[r2SCAN] Be2SnSiAs4 [P21]: theoretical band gap = 0.82 eV
[HSE06] rhombohedral LiMgNiZn3 [R3m, rhombohedral]: theoretical band gap = 0.00 eV